* gas-phase dissociative electron attachment e⁻ + AlMe2(SH) → AlMe(SH) + CH3⁻: ωB97M-V//ωB97X-D3(BJ) (remark: not checked against measurements) thermodynamic threshold energy at 0 K 3.56 eV
* clean Si(001) 2×1, reaction GeH4(g) → GeH3* + H* (dissociative adsorption) at neighbouring atoms of two dimers in one row (bare Si and bare Si), 2.36 nm² supercell: transition-state theory on rev-vdW-DF2//r2SCAN+rVV10 (remark: r2SCAN+rVV10 missed its lab check on barriers) log k (base 10, s⁻¹) referenced to the adsorbed state, T = 800 °C 11.1, log k (base 10, s⁻¹) referenced to the adsorbed state, T = 1000 °C 11.3
* one Mn atom on free-standing graphene with a single C vacancy whose 3 rim atoms are replaced by N: HSE06+rVV10 on r2SCAN+rVV10 geometries (remark: the same calculation in r2SCAN+rVV10 missed its lab check) E_ads at the most favorable site, referenced to the isolated atom, positive for binding 3.89 eV, energy at the top of the pass-through barrier, relative to the atom far from the sheet -0.90 eV, ΔE at the most stable site, relative to an adatom on the defect-free sheet -3.86 eV, transition-state energy for passing through the sheet, relative to an adatom on the pristine sheet -0.86 eV
* germanium-doped Hf0.5Zr0.5O2, antipolar orthorhombic phase (Pbca), dopant concentration 6.25% of cation sites, epitaxially strained to the (001) plane of the polar phase at +3% biaxial strain, in its own lowest-energy orientation, single Hf15Zr15Ge2O64 SQS: LDA (remark: not checked against measurements) E_rel (reference: monoclinic film) 114.9 meV per formula unit
* porous low-k organosilicate glass (SiCOH) with two methyl groups per three Si atoms (simulated as Si27C18O45H54), reaction Si-O + H2O → Si-OH + H-O of one molecule with one Si-O bond, in the reaction product, for a 1.63 Å bond chosen as representative, where the Si under attack was bound to 3 O and 1 C and the departing O to 2 Si at 134° to the bond: r2SCAN+rVV10 (remark: the glass is a bond-switching model) Bader effective charge of the Si being attacked 3.15 e, q_Bader(leaving O) -1.48 e, net Bader charge on the reacting molecule's O -1.48 e, Bader effective charge of the H atom that undergoes transfer 0.68 e
* Kr–W pair (neutral atoms, isolated), for the lowest-energy unrestricted determinant found: scalar-relativistic r2SCAN 2M_S at R = 0.8 Å 2, 2M_S at R = 0.9 Å 2, 2M_S at R = 1 Å 2, 2M_S at R = 1.1 Å 0.00, 2M_S at R = 1.2 Å 0.00, 2M_S at R = 1.3 Å 0.00
* the gas-phase dissociation HOCH2CH2OH → CH2CH2OH + OH, parent molecule: ethylene glycol: ωB97M-V//ωB97X-D3(BJ) (remark: not checked against measurements) bond dissociation energy at 0 K 4.05 eV
* N on O's site in amorphous InGaZnO4, at an O site originally bonded to Ga at 1.85 Å, Ga at 1.86 Å, Zn at 2.11 Å, Fermi level at the conduction band minimum, against ½N2 and ½O2: HSE06 (relaxed in HSE06) (remark: a learned potential made the glass; not checked against measurements, and a related check on crystals missed; one site in one model; includes a lasting rearrangement of the glass) energy required to form the defect in charge state +1 5.21 eV
* aqueous conversion of [Ni(C3H5NO2S)(H2O)3] (octahedral, triplet, ligand bound by 1 amine N, 1 carboxyl O and 1 thiol S) to [Ni(C3H5NO2S)(H2O)2] (square pyramidal, triplet, ligand bound by 1 amine N, 1 carboxyl O and 1 thiol S), balanced by liquid water; ligand, in any protonation state: L-cysteinate: LC-ωPBE-D3(BJ)/SMD//B3LYP-D4 with no outer waters (remark: not checked against measurements) ΔG⦵ at 25 °C 11.8 kJ/mol
* cubic Y2O3 (Ia-3), vanadium (V, which isn't a vacancy) on Y's site, on the 24d site with 6 O neighbours at a mean 2.28 Å: r²SCAN (remark: this charge state isn't settled) QTAIM charge of the V atom with the defect in the +3 charge state 2.32 e
* wurtzite AlN with P replacing N at the 180° domain wall on (21-30), IDB* model, kink interval 2½ cells, step mechanism: kink motion, charge: 0, wall area per defect: 82 Å²: r2SCAN+rVV10 shortest P bond length at the most stable site at the domain wall 2.18 Å, Bader partial charge of the phosphorus atom at its most favorable site at the domain wall -2.37 e, shortest phosphorus bond in the energetically preferred domain 2.18 Å, QB(P), lower-energy domain -2.37 e
* polar orthorhombic (Pca21) HfO2 with N on 1.56% of the anion sites and F on 1.56% of the anion sites, fully relaxed Hf32O62NF supercell: PBEsol orientationally averaged static dielectric constant, clamped cell 22.1, static dielectric constant along the long a axis at fixed strain 19.9, κ along b (static, fixed strain) 24.1, ε33^S (static, polar axis c) 22.4
* In-Ga-Zn oxide (amorphous, 1:1:4 metal atomic ratio), O atom (bonded to 1 In and 3 Zn; 3.89 Å from the defect) at an O vacancy (charge +2; the missing O was bonded to 1 In, 1 Ga and 1 Zn; nearest metals In at 2.3 Å, Zn at 2.5 Å, Ga at 2.7 Å, In at 3.4 Å and In at 3.5 Å): r²SCAN (remark: not checked against measurements; a learned potential made the glass; without the cell's charged background, about 0.2 eV higher per unit of positive charge; with the core hole its sign may differ) initial-state O 1s binding energy relative to the average for oxygen in the defect-free film 0.18 eV, change in the atom's initial-state O 1s binding energy on introducing the defect 0.13 eV
* amorphous SiO2 with 4.1 OH per nm², reaction O-H* + RuCp2 → O-Ru(C5H5)* + CpH (RuCp2 = bis(cyclopentadienyl)ruthenium), 1.45 nm² cell, gas at 10 Pa: transition-state theory on rev-vdW-DF2//r2SCAN+rVV10 (remark: not checked against measurements; includes a surface proton's move; one patch of a glass that a learned potential made; the reference surface relaxed to a lower form; the slab has a lower form) kB T² d ln k_des/dT for the gaseous product at 250 °C 0.91 eV, log10 k_des (k_des in s⁻¹) for the gaseous product at 250 °C 9.2
* hydroxylated m-HfO2(-111) slab with 2.3 singly coordinated and 2.3 bridge-bonded OH groups per nm² of surface, surface Hf atom (bonded to 6 O, and to I of the adsorbate; 1.6 Å below the adsorbate-free surface's top heavy atom; one of 3 alike) beside intact adsorbed HfI4, θ = 0.76 nm⁻²: r2SCAN ΔSCF on r2SCAN+rVV10 geometries (remark: its lab check passed, but had no case like this; at best metastable, as a reacted form is lower; a bond of the surface opens; less sure for a transition metal in a compound) Hf 4f7/2 CLS relative to the substrate component 0.17 eV, initial-state contribution to the substrate-referenced hafnium 4f7/2 binding-energy shift 0.16 eV, Hf 4f7/2 final-state shift vs. the substrate line 0.01 eV
* reaction MoO(OH)* + H* → MoO* + H2O* on Mo/Si-terminated tetragonal MoSi2(110): rev-vdW-DF2 (remark: the saddle is only one stage's, and another may be higher; DFT didn't follow the whole path) r(Mo···O) of the scissile bond in the transition structure 2.92 Å, forming O-H bond distance at the TS 0.98 Å, TS imaginary mode frequency with a frozen slab (absolute value) 119 1/cm, Q_ads^TS (Bader, net) -0.46 e, zero-point energy contribution to the forward activation barrier 0.12 eV
* W (Im-3m), free-standing 3.01 nm thick (100) film, 19 atomic layers: RPBE on rescaled r2SCAN geometries (remark: this method missed its lab check on elements' work functions) work function 3.94 eV
* first intermediate in the aqueous cleavage of the Si-N bond of Si(NH2)2F-NHSiH3 (a cluster model of silicon nitride) by acid hydrolysis with H3O⁺, 3 further explicit waters, etchant at 1 mol/L, associative path; at this point: adduct: B3LYP-D4/C-PCM distance between the central Si and the leaving N 1.712 Å, Si–O bond distance (new bond) 1.870 Å, angle of the new bond relative to the bond to the leaving group 90 degrees
* SiCl3F/NiSi(111) with mixed Ni/Si termination: rev-vdW-DF2 (remark: this method missed its lab check) adsorption energy E_ads (negative = bound) -0.39 eV, reaction energy of formation from gaseous HF, SiH4, HCl and H2 -4.03 eV
* Ni(CH2CHCH2)(CH2CHCH)(ads) → Ni(CH2CHCH2)(ads) + CH2CHCH(ads) on NiSi2(111) with Si termination: optB88-vdW//rev-vdW-DF2 (remark: the same calculation in rev-vdW-DF2 missed its lab check) transition-state energy relative to the adsorbed reactant 0.20 eV
* hydroxylated m-ZrO2(-111) with 4.5 bridging OH/nm², reaction Hf(OtBu)4 → Hf(OtBu)3* + OtBu* (Hf(OtBu)4 = tetrakis(tert-butoxo)hafnium), surface cell area 1.33 nm²: r2SCAN+rVV10 (remark: this method missed its lab check on barriers; a lower path may exist; crowded by its periodic images; the saddle may be that of another motion) energy of the transition state with respect to the separated reactants -1.59 eV
* H-covered (0001) surface of AlN, reaction NH3(g) + H* → NH2* + H2(g) (exchange with a surface group; the molecule's H atom bonds to the surface group's H atom, and the rest of the molecule stays on the surface) at a surface Al atom, 0.75 ML H coverage, 1.00 nm² surface cell: RPBE//r2SCAN+rVV10 (remark: not checked against measurements) adsorption energy before reaction, E(adsorbed) − E(separated) -1.97 eV, energy of reaction between isolated reactants and isolated products -1.11 eV, energy of the adsorbed products relative to the separated reactants, before desorption -1.22 eV, desorption energy of the volatile product 0.11 eV
* O–Os pair (neutral atoms, isolated), most stable electronic state found, E = 0 for the dissociated atoms: scalar-relativistic CCSD(T) (remark: not checked against measurements) interatomic potential at 0.6 Å 484.7 eV, interatomic potential at 0.7 Å 264.1 eV
* hexagonal TaSi2 (P6_222), Mo_i defect: RPBE on r2SCAN geometries (remark: not checked against measurements) dissolution energy of Mo, referenced to bulk Mo 4.70 eV
* Dy2O3 (Ia-3), interstitial Mo: HSE06 (remark: a lower state may be missing; less sure for a partly filled d or f shell; an unsure finite-size correction; the host's gap may be too narrow; this method missed its lab check) transition level (+6/+5) above Ev 0.64 eV, transition level (+6/+5) below Ec 4.83 eV
* fcc Cu Σ11 (113)[1-10] symmetric tilt grain boundary containing Ni solute, A = 0.85 nm² per solute: r²SCAN (remark: only its sign was checked against measurements) Rice-Wang embrittlement energy per solute atom, signed negative for embrittlers and positive for cohesion enhancers, solute at its lowest-energy site on either fracture surface -0.03 eV, change in ideal work of separation per area, solute in its most stable free-surface site on either side -0.01 J m⁻²
* tetragonal Al3Nb (I4/mmm), tetragonal D0_22, Al excess of 0.2 at.%: r2SCAN + transition-state theory with r2SCAN vibrations (remark: this method missed its lab check on diffusion in compounds; leaves out a mechanism that could be faster; a lower path may exist) diffusion activation energy Q in the c direction at 300 °C for net transport of entire formula units (not tracer diffusion) 6.03 eV, lg(D∥c/(cm²/s)) for net, non-tracer transport of complete formula units, T = 100 °C -80.7, lg(D∥c/(cm²/s)) for net, non-tracer transport of complete formula units, T = 300 °C -52.3, lg(D∥c/(cm²/s)) for net, non-tracer transport of complete formula units, T = 400 °C -44.4, frequency factor D0 for net mass transport of complete formula units along [001], not tracer diffusion 6 cm²/s, activation volume of the effective mass-transport diffusion coefficient of complete formula units, non-tracer, ∥ c 1.35 atomic volumes
* amorphous In-Ga-Zn oxide (In:Ga:Zn = 1:3:6), O atom (bonded to 1 Ga and 3 Zn; 2.76 Å from the defect) at an O vacancy (charge 0; the missing O was bonded to 2 Ga and 1 Zn; nearest metals Ga at 1.3 Å, Ga at 1.7 Å, Zn at 2.3 Å, Ga at 3.1 Å and Zn at 3.1 Å): r²SCAN (remark: not checked against measurements; a learned potential made the glass; with the core hole its sign may differ) initial-state O 1s binding energy relative to the average for oxygen in the defect-free film 0.17 eV, change in the atom's initial-state O 1s binding energy on introducing the defect -0.03 eV
* AlHCp adsorbed on Al-terminated γ-TiAl(110): rev-vdW-DF2 nearest-neighbour Al_ads–Ti_surf distance 2.57 Å, minimum Al-Al bond length between adsorbate and surface 2.58 Å, nearest-neighbour H_ads–Al_surf distance 1.77 Å, largest Al-C bond length inside the adsorbate 2.50 Å, maximum C–C bond distance in the adsorbate 1.46 Å, Al–H bond distance in the adsorbate 1.79 Å
* gas-phase reaction MgI → Mg + I: a collision-limit estimate on CCSD(T)//PBE0-D3(BJ) (remark: not checked against measurements) common logarithm of an upper bound on the high-pressure-limit rate constant in s⁻¹ at 200 °C -5.7, common logarithm of an upper bound on the high-pressure-limit rate constant in s⁻¹ at 300 °C -2.3, common logarithm of an upper bound on the high-pressure-limit rate constant in s⁻¹ at 400 °C 0.1
* Ba-doped anatase TiO2 with 1 Ba substituting for Ti and 1 oxygen vacancy per 16 formula units, lowest in energy of the arrangements tried, cell shape and volume relaxed, space group P1: r2SCAN+rVV10 (remark: not checked against measurements; the anatase cell is partly reconstructed) O-projected weight of the valence band edge 0.95, Ti contribution to the conduction band minimum 0.96
* CH3C/Ru(10-11): rev-vdW-DF2 (remark: this method missed its lab check) formation energy referenced to gas-phase CH4 and H2 0.43 eV